- platinum dialuminide (PtAl2) (Fm-3m, cubic), CaF2-type, under uniaxial tensile stress along [210]: RPBE true stress in tension at 1% strain 1.00 GPa, true stress in tension at 2.5% strain 2.46 GPa, true stress in tension at 5% strain 4.97 GPa, true stress in tension at 7.5% strain 7.29 GPa
- gaseous PtCl4(CO): ωB97X-D3(BJ) electric dipole moment 3.77 D